Calculated properties

optB86b-vdW gives a hexagonal iridium monoboride(11-20) slab (space group P-6m2) (film thickness 7.5 Å) a DOS within ~0.2 eV of E_F of 0.481 states/eV per atom.

HSE06 predicts that the neutral P self-interstitial in monoclinic Al2In4NP5 (space group Pm) (periodic cell with 24 atoms) has a calculated width of the largest electronic gap close to E_F of 0.712 eV, a calculated energy of the lowest unoccupied state relative to the highest occupied state of 0.712 eV, a total spin magnetic moment of the cell of 1 μ_B and a maximum atom-resolved spin moment of 0.248 μ_B.